r²SCAN+rVV10 gives wurtzite-structure AlN with 33.3% of its cation sites occupied by In (zero external stress, random alloy modelled by one Al32In16N48 SQS) an average QTAIM atomic charge of Al of 2.49 e, an average QTAIM atomic charge of In of 1.55 e and an average QTAIM atomic charge of N of -2.18 e.